Calculated properties

Calculations on Sc3PbS (scandium lead sulfide) (space group #63) with GGA-PBEsol yield a resistivity at 300 K of 67.5 μΩ cm.
Calculations on Sr2CeO4 (strontium cerium oxide) (space group #55) with HSE06 yield a magnetic moment of 0.00 μB/atom.